Simulation summary

the reaction Rh(EtCp)(CO)2* + O* → Rh(CO)2* + cyclo[C(CH2CH3)(O)CHCHCHCH]* on Rh(111) was studied in RPBE//rev-vdW-DF2 (remark: this method puts whole depositions too far uphill), where its ΔE of reaction with adsorbates at infinite separation equals 0.72 eV.
the nitrogen-on-oxygen substitutional defect in InGaZnO4 (amorphous, 3 K/ps cooling) was studied in HISS (remark: a learned potential made the glass; not checked against measurements, and a related check on crystals missed; a single hole may be bound too weakly), where its spread (1σ) of the +1/0 defect transition level over sites equals 0.37 eV, its spread (1σ) of the 0/-1 defect transition level over sites equals 0.39 eV, its width (standard deviation) of the distribution over sites of VBM-referenced (+1/0) transition levels equals 0.33 eV and its width (standard deviation) of the distribution over sites of VBM-referenced (0/-1) transition levels equals 0.41 eV.
H interstitial in amorphous In-Ga-Zn-O (In:Ga:Zn = 1:1:4) (averaged over the O sites of 2 In + 1 Zn type) was studied in DFT (r2SCAN) (remark: a learned potential made the glass; not checked against measurements), where its energy offset from the mean O site, q = +1 equals -0.26 eV.
Within DFT (r2SCAN), an O atom (bonded to 2 In and 1 Ga; 2.42 Å from the defect) at interstitial H (charge +1; as a hydroxyl; nearest metals In at 2.5 Å, In at 2.7 Å, Ga at 3.0 Å, In at 3.2 Å and In at 3.3 Å) in amorphous In-Ga-Zn-O (In:Ga:Zn = 1:4:1) (remark: such values missed their lab check; a learned potential made the glass) is found to have a ¹⁷O NMR quadrupolar coupling parameter C_Q of 5.16 MHz and an asymmetry parameter of the nuclear quadrupole interaction of 0.39.
Within r2SCAN+rVV10, tetragonal (P42/nmc) HfO2 with Sc on 6.25% of the cation sites and compensating vacancies on 1.56% of the O sites (clamped to the polar phase's (001) plane at -3% biaxial strain, in its own lowest orientation, one quasi-random Hf30Sc2O63 cell) is found to have a density of 10.443 g cm⁻³ and an effective polar phonon frequency ω_eff of 201 cm-1.
adsorbed CHOH on Mo(110) with preadsorbed Br at 5.3 atoms/nm² (periodic surface cell of 1.12 square nanometres) was studied in optB88-vdW//rev-vdW-DF2 (remark: the same calculation in rev-vdW-DF2 missed its lab check on clean surfaces; the layer rearranges into a higher form than its reference, and a lower one may exist; an adsorbed state may be short-lived), where its formation energy taking CH4(g), H2O(g) and H2(g) as reference states equals 1.56 eV and its E_ads − E_ads(clean surface), positive if weaker equals 0.57 eV.
A Ga atom (bonded to 5 O at 1.86 to 2.24 Å) in amorphous In-Ga-Zn-O (In:Ga:Zn = 3:2:1) (defect-free quenched configuration #2) was studied in DFT (r2SCAN) (remark: such values missed their lab check; a learned potential made the glass), where its NQCC C_Q for Ga-71 equals 11.0 MHz and its asymmetry parameter of the nuclear quadrupole interaction equals 0.68.
Within PBE0-D3(BJ), the gas-phase reaction CoCl2 → CoCl + Cl is found to have a molar reaction enthalpy at 298 K of 417.9 kJ/mol and an entropy change of the reaction at 298 K and 1 bar of 122 J/(mol K).
The reaction O-H* + SiMe3Cl → O-SiMe3* + HCl (SiMe3Cl = chlorotrimethylsilane) on SiOCH model surface of methylated a-SiO2 (2.8 Si-CH3/nm², 1.4 OH/nm²) (1.45 nm² periodic slab model) was studied in r2SCAN+rVV10 (remark: one patch of a glass that a learned potential made; the slab may have a lower form), where its H–Cl separation at the saddle point for the bond that forms equals 1.87 angstrom, its Si–O separation at the saddle point for the bond that forms equals 2.03 angstrom, its O–H separation at the saddle point for the bond that breaks equals 1.01 angstrom, its Si–Cl separation at the saddle point for the bond that breaks equals 2.49 angstrom, its lower bound on the imaginary frequency along the reaction coordinate at the transition state equals 150 cm-1 and its zero-point energy correction to the transition-state energy relative to the separated reactants equals 0.01 eV.
A Cl atom (in Cl2HMoO2; bonded to Mo; one of 2 alike) of reacted MoO2Cl2 (split into Cl2MoO (on H and Si) and O (on Si)) on (111) face of silicon whose topmost atoms each carry a single hydrogen atom (adsorbed at a surface density of 0.87 × 10¹⁴ per cm²) was studied in r2SCAN ΔSCF on r2SCAN+rVV10 geometries (remark: not checked against measurements; other products may be lower), where its Cl 2p3/2 binding energy shift relative to Cl bonded to Mo in gas-phase MoO2Cl2 equals -4.34 eV, its initial-state part of BE(Cl 2p3/2) − BE(2p3/2 of Mo-bonded Cl in MoO2Cl2 gas) equals -2.54 eV and its final-state relaxation contribution to the Cl 2p3/2 chemical shift from chlorine bonded to molybdenum in the free MoO2Cl2 molecule equals -1.80 eV.
Ag (Fm-3m) (in shear on (110) along [1-10], other stresses relaxed) was studied in DFT (r2SCAN) (remark: this method missed its lab check; so low a stress is rough, and there may be a later peak), where its ideal shear strength (ISS) taken as the first peak in true stress equals 1.37 GPa and its theoretical shear strength normalised by the shear modulus equals 0.096.
Within hybrid DFT (HSE06), polar orthorhombic (Pca21) ZrO2 with N on 3.12% of the anion sites and compensating vacancies on 1.56% of the O sites (stress-free, Zr32O61N2 cell, single domain, axis 1 the long one and 3 along the polarization as counted from fluorite) (remark: not checked against measurements) is found to have a piezoelectric charge coefficient (d33) of -0.8 pm/V, a piezoelectric charge coefficient (d31) of -3.3 pm/V, a piezoelectric charge coefficient (d32) of -2.4 pm/V, a piezoelectric charge coefficient (d15) of -3.1 pm/V, a piezoelectric charge coefficient (d24) of 7.4 pm/V and an effective piezoelectric coefficient d33,f of a clamped film along c of -2.51 pm/V.
Within PW6B95-D3(BJ)//ωB97X-D3(BJ), the gas-phase ligand exchange Cu(acac)2 + SiH2Cl2 → CuH(acac) + SiHCl2OC(CH3)(CHC(CH3)(O)) (acac: acetylacetonate) (remark: not checked against measurements) is found to have a ΔH of reaction at 298 K of 74.9 kJ/mol.
Within ωB97M-V/C-PCM//B3LYP-D4, aqueous-phase Si–H bond breaking induced by the HF2⁻ ion in the Si native-oxide model cluster Si(OSiH3)2(SiH3)–H (3 additional explicit water molecules, 1 M etchant, associative pathway, not the lowest path found) (remark: this method missed its lab check; rough, as a constrained structure stands in for a saddle) is found to have a Δ‡G at 25 °C (greatest increase from the reactants or any preceding local minimum) of 104.4 kJ/mol.
Within r2SCAN+rVV10//rev-vdW-DF2, Al–N(CH3)2 bond cleavage in Al(N(CH3)2)* to give Al* + N(CH3)2* on the Al-terminated (110) surface of Al3Ti (remark: the same calculation in rev-vdW-DF2 missed its lab check) is found to have a forward activation barrier from the adsorbed reactant of 0.79 eV.
Within transition-state theory on r2SCAN+rVV10 (no better than guessing on published processes), the initial uptake of tricarbonyl(trimethylenemethane)ruthenium after the inhibitor 1,3-dimethylimidazol-2-ylidene (100 Pa; a layer with a one-molecule gap in each cell wherever it stays, which leaves SiO2 with none) on bare Ru(0001) vs. a-SiO2 (4.1 OH/nm²) (P_prec = 10 Pa) (remark: this method missed its lab check on sticking probabilities; first steps on ideal surfaces, not a film's selectivity; one patch of a glass that a learned potential made; the reference surface relaxed to a lower form; the slab has a lower form; this approach missed its lab check on selectivity; uptake on Ru(0001) is rough; uptake on SiO2 may be too high) is found to have a log10 of the uptake rate ratio of Ru(0001) to SiO2 at 150 °C of 2.8.
Ru2B3 (P63/mmc) ((10-10) top surface, current along [-12-10], single crystal with fully diffuse surfaces) was studied in r2SCAN + a Boltzmann size-effect model (remark: not checked against measurements; its bulk resistivity comes from a calculation that missed its lab check), where its thin-film resistivity at 295 K and 5 nm thickness equals 12.3 μΩ cm, its thin-film resistivity at 295 K and 10 nm thickness equals 8.82 μΩ cm and its thin-film resistivity at 295 K and 20 nm thickness equals 6.81 μΩ cm.
the aqueous-phase H2O2 oxidation of the Si-Si bond in Si(OH)F-Si on a silicon (100) surface modeled by an edge of a ten-atom silicon cage with H termination (3 more waters included explicitly, 1 mol dm⁻³ etchant, oxidation proceeds stepwise) was studied in r2SCAN-D4/SMD//B3LYP-D4 (remark: this method missed its lab check; the change with temperature is unreliable), where its log10(k_Eyring/s⁻¹) per bond at 80 °C with 1 mol/L etchant equals 5.9.
Within DFT (PBEsol), scandium-doped ZrO2 in the polar Pca2_1 phase, Sc on 6.25% of cation sites with compensating V_O on 1.56% of O sites ((001) film with ε_xx = ε_yy = +2% in the film plane, one quasirandom Zr30Sc2O63 supercell, monodomain, index 1 for the long axis, index 3 for the polarization direction relative to fluorite) (remark: not checked against measurements) is found to have a piezoelectric coefficient e33 of -1.99 C m⁻², a piezoelectric coefficient e31 of -2.59 C m⁻², a piezoelectric coefficient e32 of -1.94 C m⁻², a piezoelectric coefficient e15 of -0.51 C m⁻² and a piezoelectric coefficient e24 of 0.58 C m⁻².
Within r2SCAN+rVV10, a lone tungsten (W) atom on free-standing monolayer h-BN with a six-atom vacancy cluster forming one ring (adatom at its adsorption site, supercell with 66 sheet atoms) is found to have a HOMO energy relative to the vacuum level on the atom's side of -4.77 eV and a lowest unoccupied molecular orbital (LUMO) energy with respect to the vacuum on the atom's side of the sheet of -3.71 eV.
the gas-phase dissociation Se(iPr)Cl → Se(iPr) + Cl was studied in PBE0-D3(BJ)//ωB97X-D3(BJ) (remark: not checked against measurements), where its ΔE_diss(0 K) equals 2.75 eV.
Within ωB97M-V//ωB97X-D3(BJ), the gas-phase dissociative ionization e⁻ + InH2(NHMe) → InH2⁺ + NHMe + 2 e⁻ (remark: not checked against measurements) is found to have a thermochemical onset at 0 K of 9.62 eV.
The reaction Al-O + H2O → Al-OH + H-O of one molecule with one Al-O bond in amorphous HfAl2O5 (at one 1.73 Å bond picked for a low transition state and for a low product, with the attacked Al bonded to 4 O, and the leaving O to 3 Al at angles of 116° and 125° to the bond) was studied in PBE0-D3(BJ) on r2SCAN+rVV10 geometries (remark: a learned potential made the glass), where its calculated E_g (Γ point, unreacted cell without the molecule) equals 6.58 eV and its calculated Γ-point electronic gap of the cell in the initial state (molecule in place, not yet reacted) equals 6.44 eV.
An O atom (bonded to 1 In and 3 Zn at 1.91 to 2.22 Å) in amorphous In-Zn oxide (In:Zn = 1:3) (defect-free, quenched sample 3) was studied in r2SCAN with semicore states (remark: such values missed their lab check; a learned potential made the glass), where its ¹⁷O NMR quadrupolar coupling parameter C_Q equals 1.30 MHz.